Task: estimate the r2SCAN+rVV10 result for the (001) surface of CsBaAs [P4/nmm].
Answer: VBM depth below vacuum 2.04 eV

Task: estimate the r2SCAN+rVV10 result for the (102) surface plane of tetragonal Ac$_{2}$RuTl [P4/mmm].
Answer: surface energy 0.88 J/m2

Task: estimate the DFT-r2SCAN result for CaBe2Ge2-type NdNi2As2.
Answer: mass density 8.28 g/cc and N(E$_{F}$) 0.35 per eV per atom

Q: What does DFT-PBE give for the (001) surface plane of tetragonal CsPtGa [P4/nmm]?
A: The workfunction is 1.65 eV.

Q: What does r2SCAN+rVV10 give for hexagonal LaTa$_{3}$B$_{2}$ [P6/mmm]?
A: The mass density is 11.74 g/cc, the energy above the lowest-energy combination of other phases is 448 meV atom⁻¹, the cohesive energy of the solid is 7.16 eV per atom and the N(E$_{F}$) is 0.61 per eV per atom.

Task: estimate the DFT-PBE result for the (01$\bar{1}$2) surface plane of trigonal NiCuSb$_{2}$ [P$\bar{3}$m1] (spin-restricted).
Answer: surface energy 0.69 J/m2

Q: What does DFT-r2SCAN give for orthorhombic MoIrP [Pnma]?
A: The mass density is 12.76 g/cc, the energy above the lowest-energy combination of other phases is 47 meV atom⁻¹, the cohesive energy of the solid is 5.93 eV per atom and the N(E$_{F}$) is 0.19 per eV per atom.

Q: What does r2SCAN+rVV10 give for monoclinic Tl$_{2}$SnCl$_{4}$F$_{2}$ [C2/m]?
A: The mass density is 5.41 g/cc, the energy above the lowest-energy combination of other phases is 22 meV atom⁻¹ and the cohesive energy of the solid is 3.37 eV per atom.

Task: estimate the DFT-r2SCAN result for NiPtGa2 [Fm-3m].
Answer: E$_{form}$ -0.42 eV per atom

Task: estimate the vdW-DF-cx result for orthorhombic Cs$_{2}$SnO$_{3}$ [Cmcm].
Answer: cell volume per atom 20.9 Å³/atom

Task: estimate the r2SCAN+rVV10 result for the (211) surface plane of cubic BaSrPt [F$\bar{4}$3m].
Answer: surface energy 0.63 J/m2

Q: What does DFT-r2SCAN give for Pb5Sn4Te10 [R-3m]?
A: The energy above the lowest-energy combination of other phases is 20 meV atom⁻¹ and the N(E$_{F}$) is 0.51 per eV per atom.

Task: estimate the DFT-r2SCAN result for ErPtIn [P-62m] (remark: 4f moments left out).
Answer: magnetization M 0.00 Bohr magnetons per atom

Task: estimate the PET-MAD (on structures that it relaxed, not DFT) result for the (10-1) surface of Ra2Pd2AgTl [Cm].
Answer: activation energy for dissociative chemisorption of N$_{2}$(g) (ML potential energies and geometries) 2.76 eV

Q: What does VASP (PBEsol with hybrid band edges) give for MoS2 with 15% WS2, doped with 10^17.85 cm⁻³ P, grown at 650 °C with anion share 0.67?
A: The log₁₀ of the free-hole density n$_{h}$ in cm⁻³ is 16.37, the log₁₀ of the solubility C$_{sol}$ in cm⁻³ is 16.95 and the supersaturation of the dopant is 0.285 eV.

Task: estimate the DFT-r2SCAN result for the (001) surface plane of tetragonal Ir$_{5}$Ga$_{4}$Sn [I4mm].
Answer: surface energy 0.68 J/m2